Relaxed structures from a DFT study of W on Si's site at the Lomer edge dislocation in Si (Fd-3m)

They can include metastable forms and reference structures, such as a clean host or a free molecule. Learned potentials proposed many of the starting structures, and made any amorphous part.

The defect in the dipole's cell (Si559W, net moment 2 μB), relaxed in r2SCAN:
560
Lattice="19.118 -19.3038 -1.9265 19.1181 19.3038 1.9234 0 0 15.3992" pbc="T T T"
Si 19.194 -17.246 -0.002
Si 21.212 -15.865 -0.002
Si 17.383 -15.84 -0.002
Si 15.885 -11.678 -0.003
Si 19.622 -11.737 -0.003
Si 23.466 -11.732 -0.003
Si 12.107 -11.569 -0.011
Si 25.448 -10.369 -0.003
Si 14.033 -10.3 -0.006
Si 17.777 -10.315 -0.003
Si 21.548 -10.344 -0.003
Si 8.274 -6.474 -0.003
Si 12.11 -6.481 -0.005
Si 15.829 -6.306 -0.002
Si 19.54 -6.183 -0.003
Si 23.405 -6.162 -0.003
Si 27.359 -6.036 -0.002
Si 31.282 -6.04 -0.001
Si 10.195 -5.239 -0.002
Si 6.494 -5.021 -0.002
Si 13.895 -5.028 -0.003
Si 17.584 -4.81 -0.003
Si 21.409 -4.793 -0.004
Si 25.299 -4.737 -0.001
Si 33.339 -4.737 -0.001
Si 29.324 -4.579 0
Si 9.01 -1.24 -0.001
Si 11.395 -1.241 -0.001
Si 5.412 -0.763 0
Si 14.997 -0.761 -0.003
Si 1.538 -0.705 -0.001
Si 18.889 -0.687 -0.014
Si 35.898 -0.662 -0.004
Si 22.78 -0.592 -0.045
Si 26.74 -0.597 0.03
Si 31.954 -0.542 -0.003
Si 18.848 -18.59 1.923
Si 17.574 -14.483 1.923
Si 21.392 -14.493 1.923
Si 19.527 -13.104 1.923
Si 23.394 -13.134 1.923
Si 15.822 -12.988 1.924
Si 10.174 -9.043 1.905
Si 14.042 -9.014 1.919
Si 17.782 -8.978 1.922
Si 21.551 -8.951 1.921
Si 25.45 -8.933 1.922
Si 29.315 -8.928 1.923
Si 12.107 -7.768 1.914
Si 8.263 -7.748 1.923
Si 15.887 -7.624 1.921
Si 19.629 -7.555 1.92
Si 23.471 -7.566 1.922
Si 27.379 -7.484 1.923
Si 10.2 -3.993 1.923
Si 6.588 -3.72 1.924
Si 13.809 -3.727 1.924
Si 17.407 -3.445 1.917
Si 21.248 -3.399 1.904
Si 25.185 -3.335 1.922
Si 33.466 -3.338 1.922
Si 29.337 -3.129 1.934
Si 8.512 -2.476 1.923
Si 11.889 -2.477 1.923
Si 4.99 -2.097 1.925
Si 15.409 -2.1 1.923
Si 19.221 -2.034 1.915
Si 23.095 -1.972 1.908
Si 35.57 -2.016 1.922
Si 27.105 -1.926 1.95
Si 31.572 -1.892 1.924
Si 7.94 1.897 1.924
Si 12.456 1.895 1.924
Si 3.936 2.024 1.924
Si 16.46 2.025 1.923
Si 20.323 2.072 1.929
Si 24.118 2.082 1.944
Si 34.514 2.103 1.921
Si 27.612 2.468 1.916
Si 30.995 2.481 1.921
Si 10.197 3.11 1.923
Si 6.043 3.344 1.924
Si 14.35 3.344 1.924
Si 18.297 3.445 1.923
Si 22.133 3.469 1.917
Si 25.693 3.722 1.912
Si 32.917 3.726 1.922
Si 29.299 3.987 1.918
Si 8.257 7.484 1.924
Si 12.132 7.484 1.924
Si 16.038 7.575 1.926
Si 19.865 7.592 1.941
Si 23.619 7.625 1.921
Si 27.334 7.68 1.878
Si 10.195 8.926 1.924
Si 14.058 8.936 1.925
Si 17.945 8.977 1.933
Si 21.727 8.987 1.922
Si 25.457 9.009 1.922
Si 29.271 8.966 1.9
Si 23.684 12.996 1.922
Si 16.113 13.142 1.925
Si 19.978 13.113 1.924
Si 18.114 14.502 1.924
Si 21.931 14.49 1.923
Si 19.196 -17.246 3.848
Si 21.214 -15.864 3.848
Si 17.387 -15.839 3.848
Si 15.892 -11.674 3.85
Si 19.625 -11.736 3.848
Si 23.467 -11.731 3.848
Si 12.12 -11.56 3.849
Si 25.449 -10.369 3.848
Si 14.044 -10.293 3.849
Si 21.55 -10.342 3.848
Si 8.279 -6.474 3.849
Si 12.102 -6.496 3.848
Si 15.828 -6.307 3.845
Si 19.542 -6.177 3.839
Si 23.401 -6.163 3.846
Si 27.355 -6.035 3.847
Si 10.197 -5.238 3.848
Si 6.496 -5.023 3.849
Si 13.888 -5.038 3.847
Si 17.583 -4.808 3.843
Si 21.412 -4.785 3.836
Si 25.292 -4.738 3.846
Si 33.338 -4.734 3.848
Si 9.007 -1.243 3.849
Si 11.39 -1.245 3.849
Si 5.412 -0.764 3.849
Si 14.983 -0.766 3.848
Si 1.54 -0.706 3.849
Si 18.859 -0.703 3.847
Si 35.902 -0.663 3.847
Si 31.96 -0.54 3.848
Si 7.548 0.545 3.849
Si 12.847 0.544 3.849
Si 3.604 0.67 3.849
Si 16.79 0.669 3.848
Si 20.667 0.719 3.849
Si 34.094 0.77 3.847
Si 28.122 1.247 3.846
Si 30.503 1.248 3.847
Si 10.196 4.572 3.849
Si 6.169 4.742 3.849
Si 14.223 4.741 3.849
Si 18.116 4.813 3.849
Si 21.933 4.822 3.845
Si 25.602 5.018 3.844
Si 33.012 5.028 3.847
Si 29.304 5.234 3.844
Si 8.232 6.035 3.849
Si 12.158 6.035 3.849
Si 16.113 6.17 3.849
Si 19.978 6.203 3.848
Si 23.683 6.316 3.847
Si 27.381 6.466 3.843
Si 31.224 6.47 3.845
Si 21.728 10.324 3.847
Si 25.46 10.293 3.846
Si 19.882 11.746 3.849
Si 23.617 11.683 3.846
Si 22.12 15.847 3.848
Si 18.293 15.873 3.848
Si 20.311 17.254 3.848
Si 17.783 -10.31 3.85
Si 31.284 -6.043 3.851
Si 29.326 -4.585 3.853
Si 22.732 -0.656 3.853
Si 26.68 -0.552 3.853
Si 24.544 0.763 3.866
Si 14.061 10.37 3.85
Si 17.952 10.361 3.855
Si 16.035 11.743 3.853
Si 12.135 11.817 3.85
Si 18.848 -18.59 5.773
Si 17.574 -14.482 5.774
Si 21.392 -14.493 5.773
Si 19.527 -13.104 5.773
Si 23.394 -13.134 5.772
Si 15.822 -12.988 5.774
Si 10.175 -9.042 5.793
Si 14.045 -9.01 5.777
Si 17.788 -8.969 5.774
Si 21.551 -8.949 5.773
Si 25.45 -8.933 5.772
Si 29.314 -8.928 5.772
Si 12.109 -7.766 5.783
Si 8.264 -7.747 5.775
Si 15.891 -7.617 5.775
Si 23.471 -7.565 5.772
Si 19.636 -7.541 5.773
Si 27.377 -7.483 5.772
Si 10.197 -3.994 5.774
Si 6.587 -3.721 5.774
Si 13.804 -3.73 5.771
Si 17.394 -3.456 5.772
Si 21.222 -3.432 5.772
Si 25.172 -3.343 5.772
Si 33.465 -3.338 5.773
Si 29.324 -3.117 5.772
Si 8.509 -2.477 5.773
Si 11.886 -2.479 5.774
Si 4.99 -2.097 5.774
Si 15.402 -2.103 5.772
Si 19.205 -2.048 5.773
Si 23.067 -2.025 5.773
Si 35.57 -2.016 5.772
Si 27.071 -1.901 5.772
Si 31.57 -1.892 5.772
Si 7.94 1.896 5.774
Si 12.453 1.895 5.774
Si 3.937 2.024 5.774
Si 16.456 2.023 5.773
Si 20.314 2.063 5.773
Si 24.105 2.104 5.772
Si 34.518 2.104 5.772
Si 27.62 2.476 5.772
Si 30.999 2.481 5.772
Si 10.196 3.11 5.774
Si 6.044 3.344 5.774
Si 14.348 3.343 5.774
Si 18.294 3.441 5.773
Si 22.121 3.47 5.773
Si 25.7 3.723 5.772
Si 32.92 3.727 5.772
Si 29.307 3.993 5.772
Si 8.258 7.483 5.774
Si 12.134 7.483 5.774
Si 16.041 7.572 5.774
Si 19.882 7.568 5.773
Si 23.613 7.626 5.773
Si 27.373 7.74 5.773
Si 10.196 8.925 5.774
Si 14.061 8.933 5.773
Si 17.957 8.962 5.774
Si 21.726 8.99 5.773
Si 25.457 9.012 5.773
Si 29.303 9.005 5.773
Si 23.686 12.995 5.772
Si 16.11 13.147 5.774
Si 19.98 13.113 5.773
Si 18.115 14.502 5.773
Si 21.933 14.49 5.773
Si 19.194 -17.246 7.698
Si 21.212 -15.865 7.698
Si 17.384 -15.84 7.698
Si 15.887 -11.675 7.699
Si 19.622 -11.736 7.698
Si 23.466 -11.731 7.697
Si 12.108 -11.568 7.707
Si 25.448 -10.369 7.697
Si 14.034 -10.299 7.702
Si 17.779 -10.311 7.697
Si 21.547 -10.342 7.698
Si 8.275 -6.474 7.702
Si 12.111 -6.48 7.702
Si 15.831 -6.303 7.702
Si 19.543 -6.176 7.706
Si 23.402 -6.162 7.698
Si 27.356 -6.036 7.698
Si 31.284 -6.043 7.693
Si 10.195 -5.238 7.701
Si 6.494 -5.021 7.7
Si 13.896 -5.027 7.701
Si 17.586 -4.805 7.703
Si 21.413 -4.784 7.709
Si 25.293 -4.737 7.698
Si 33.339 -4.737 7.696
Si 29.326 -4.585 7.691
Si 9.007 -1.243 7.698
Si 11.39 -1.244 7.699
Si 5.412 -0.763 7.699
Si 14.982 -0.766 7.698
Si 1.54 -0.706 7.699
Si 18.859 -0.703 7.699
Si 22.732 -0.656 7.692
Si 35.903 -0.663 7.696
Si 26.681 -0.552 7.691
Si 31.96 -0.54 7.696
Si 7.548 0.545 7.699
Si 12.848 0.545 7.699
Si 3.604 0.67 7.699
Si 16.79 0.669 7.698
Si 20.666 0.719 7.697
Si 24.544 0.763 7.678
Si 34.095 0.77 7.696
Si 28.122 1.247 7.698
Si 30.503 1.249 7.698
Si 10.196 4.572 7.699
Si 6.169 4.742 7.699
Si 14.223 4.741 7.699
Si 18.116 4.813 7.698
Si 21.933 4.822 7.701
Si 25.602 5.018 7.701
Si 33.012 5.027 7.698
Si 29.303 5.234 7.701
Si 8.232 6.035 7.699
Si 12.158 6.035 7.699
Si 16.113 6.17 7.699
Si 19.978 6.203 7.698
Si 23.683 6.316 7.698
Si 27.381 6.466 7.702
Si 31.224 6.47 7.699
Si 21.728 10.324 7.699
Si 25.461 10.294 7.699
Si 14.063 10.367 7.698
Si 17.952 10.361 7.692
Si 16.036 11.743 7.695
Si 19.882 11.746 7.698
Si 23.618 11.683 7.699
Si 12.138 11.813 7.698
Si 22.12 15.846 7.698
Si 18.293 15.872 7.698
Si 20.311 17.254 7.698
Si 18.844 -18.59 9.623
Si 17.565 -14.483 9.624
Si 21.387 -14.494 9.623
Si 19.521 -13.105 9.623
Si 23.391 -13.134 9.622
Si 15.811 -12.99 9.623
Si 10.178 -9.032 9.629
Si 14.044 -9.01 9.625
Si 17.783 -8.977 9.624
Si 21.551 -8.951 9.623
Si 25.45 -8.933 9.622
Si 29.315 -8.928 9.622
Si 8.258 -7.75 9.626
Si 12.112 -7.76 9.626
Si 15.89 -7.621 9.624
Si 19.63 -7.554 9.625
Si 23.471 -7.566 9.623
Si 27.379 -7.484 9.622
Si 10.199 -3.991 9.625
Si 6.588 -3.719 9.625
Si 13.811 -3.721 9.626
Si 17.407 -3.444 9.629
Si 21.249 -3.398 9.641
Si 25.185 -3.334 9.623
Si 33.466 -3.339 9.621
Si 29.338 -3.129 9.61
Si 8.511 -2.475 9.625
Si 11.889 -2.476 9.625
Si 4.989 -2.096 9.625
Si 15.411 -2.096 9.625
Si 19.222 -2.033 9.632
Si 23.096 -1.971 9.637
Si 35.57 -2.016 9.622
Si 27.106 -1.926 9.594
Si 31.573 -1.893 9.62
Si 7.94 1.897 9.624
Si 12.456 1.895 9.624
Si 3.936 2.024 9.624
Si 16.46 2.025 9.623
Si 20.323 2.071 9.618
Si 24.118 2.082 9.601
Si 34.514 2.103 9.622
Si 27.612 2.468 9.628
Si 30.995 2.481 9.624
Si 10.197 3.11 9.624
Si 6.043 3.344 9.624
Si 14.35 3.344 9.624
Si 18.297 3.445 9.624
Si 22.133 3.469 9.629
Si 25.693 3.722 9.633
Si 32.917 3.726 9.623
Si 29.299 3.987 9.627
Si 8.257 7.483 9.624
Si 12.132 7.483 9.623
Si 16.038 7.574 9.622
Si 19.864 7.593 9.606
Si 23.619 7.625 9.624
Si 10.194 8.926 9.623
Si 14.058 8.934 9.624
Si 17.945 8.977 9.615
Si 21.727 8.987 9.624
Si 25.458 9.009 9.624
Si 29.271 8.966 9.644
Si 23.684 12.996 9.624
Si 16.113 13.142 9.622
Si 19.978 13.113 9.623
Si 18.114 14.502 9.623
Si 21.931 14.491 9.623
Si 27.335 7.681 9.667
Si 19.18 -17.244 11.548
Si 21.204 -15.865 11.547
Si 17.364 -15.84 11.547
Si 15.887 -11.677 11.548
Si 19.623 -11.737 11.548
Si 23.466 -11.731 11.547
Si 12.112 -11.563 11.548
Si 25.448 -10.368 11.547
Si 14.038 -10.297 11.548
Si 17.778 -10.315 11.548
Si 21.548 -10.344 11.547
Si 8.274 -6.472 11.549
Si 12.11 -6.48 11.549
Si 15.829 -6.306 11.548
Si 19.54 -6.182 11.548
Si 23.405 -6.161 11.547
Si 27.359 -6.036 11.546
Si 31.283 -6.04 11.546
Si 10.195 -5.238 11.549
Si 6.493 -5.021 11.549
Si 13.895 -5.028 11.549
Si 17.584 -4.81 11.548
Si 21.409 -4.793 11.55
Si 25.299 -4.737 11.545
Si 33.339 -4.737 11.547
Si 29.325 -4.579 11.544
Si 9.01 -1.239 11.549
Si 11.395 -1.241 11.55
Si 5.411 -0.763 11.55
Si 1.538 -0.705 11.55
Si 35.898 -0.662 11.547
Si 26.74 -0.598 11.514
Si 31.954 -0.542 11.547
Si 7.548 0.546 11.549
Si 12.856 0.547 11.549
Si 3.603 0.67 11.549
Si 24.707 0.782 11.506
Si 34.087 0.767 11.546
Si 30.498 1.249 11.549
Si 10.195 4.573 11.549
Si 6.166 4.742 11.549
Si 14.22 4.743 11.548
Si 18.11 4.825 11.542
Si 21.882 4.884 11.51
Si 32.997 5.027 11.548
Si 8.23 6.035 11.549
Si 12.155 6.036 11.548
Si 16.105 6.175 11.55
Si 19.944 6.244 11.528
Si 23.687 6.301 11.542
Si 21.724 10.324 11.548
Si 14.06 10.37 11.547
Si 17.953 10.358 11.546
Si 16.036 11.741 11.548
Si 19.88 11.746 11.548
Si 23.615 11.683 11.548
Si 12.135 11.818 11.547
Si 22.12 15.847 11.548
Si 18.293 15.872 11.548
Si 20.31 17.254 11.548
Si 14.998 -0.759 11.55
Si 18.89 -0.686 11.561
Si 22.78 -0.592 11.591
Si 16.81 0.678 11.551
Si 20.697 0.758 11.558
Si 28.123 1.24 11.558
Si 29.27 5.219 11.561
Si 27.292 6.362 11.591
Si 31.198 6.457 11.555
Si 25.454 10.29 11.551
Si 25.508 4.853 11.658
Si 18.844 -18.59 13.473
Si 17.565 -14.484 13.471
Si 21.387 -14.494 13.472
Si 19.521 -13.106 13.472
Si 23.391 -13.135 13.472
Si 15.81 -12.992 13.472
Si 10.178 -9.033 13.468
Si 14.044 -9.01 13.472
Si 17.784 -8.977 13.472
Si 21.552 -8.951 13.472
Si 25.451 -8.933 13.472
Si 29.315 -8.927 13.472
Si 8.259 -7.75 13.472
Si 12.112 -7.761 13.471
Si 15.89 -7.621 13.473
Si 19.631 -7.553 13.472
Si 23.473 -7.566 13.472
Si 27.379 -7.483 13.472
Si 10.199 -3.991 13.473
Si 6.589 -3.718 13.474
Si 13.81 -3.723 13.473
Si 17.402 -3.452 13.472
Si 21.233 -3.419 13.472
Si 25.193 -3.34 13.472
Si 33.466 -3.34 13.472
Si 29.332 -3.124 13.472
Si 8.512 -2.474 13.473
Si 11.889 -2.477 13.474
Si 4.989 -2.096 13.474
Si 15.411 -2.099 13.473
Si 19.216 -2.046 13.473
Si 23.091 -2.013 13.473
Si 35.569 -2.018 13.472
Si 27.097 -1.91 13.472
Si 31.571 -1.895 13.472
W 23.449 1.52 13.47
Si 7.939 1.897 13.474
Si 12.465 1.898 13.474
Si 3.931 2.025 13.474
Si 16.489 2.034 13.474
Si 20.402 2.132 13.474
Si 34.483 2.107 13.471
Si 27.458 2.438 13.472
Si 30.936 2.498 13.472
Si 10.2 3.111 13.474
Si 6.04 3.344 13.473
Si 14.362 3.349 13.474
Si 25.259 3.275 13.472
Si 18.323 3.471 13.474
Si 22.174 3.652 13.472
Si 32.876 3.727 13.471
Si 29.18 3.952 13.472
Si 8.257 7.484 13.473
Si 12.131 7.484 13.473
Si 16.036 7.577 13.474
Si 19.869 7.584 13.473
Si 23.605 7.611 13.472
Si 27.35 7.7 13.472
Si 10.194 8.926 13.474
Si 14.056 8.938 13.473
Si 17.948 8.972 13.473
Si 21.726 8.987 13.472
Si 25.448 8.998 13.472
Si 29.282 8.98 13.472
Si 23.683 12.997 13.473
Si 16.112 13.142 13.473
Si 19.978 13.113 13.473
Si 18.114 14.502 13.473
Si 21.93 14.491 13.473
Si 25.508 4.853 15.286
Si 7.548 0.546 15.399
Si 12.856 0.546 15.398
Si 3.603 0.67 15.399
Si 16.809 0.677 15.396
Si 20.696 0.757 15.388
Si 24.705 0.783 15.437
Si 34.087 0.768 15.397
Si 28.123 1.241 15.386
Si 30.498 1.25 15.395
Si 10.195 4.573 15.398
Si 6.167 4.742 15.398
Si 14.22 4.744 15.399
Si 18.11 4.825 15.405
Si 21.882 4.883 15.434
Si 32.996 5.026 15.395
Si 29.27 5.219 15.382
Si 8.23 6.035 15.398
Si 12.156 6.036 15.399
Si 16.105 6.175 15.397
Si 19.944 6.244 15.418
Si 23.687 6.301 15.403
Si 27.292 6.362 15.353
Si 31.197 6.456 15.388
Si 21.724 10.324 15.397
Si 25.454 10.29 15.394
Si 14.06 10.371 15.399
Si 17.953 10.358 15.4
Si 16.036 11.742 15.399
Si 19.88 11.746 15.398
Si 23.615 11.683 15.397
Si 12.135 11.819 15.399
Si 22.12 15.847 15.398
Si 18.293 15.872 15.398
Si 20.31 17.254 15.398
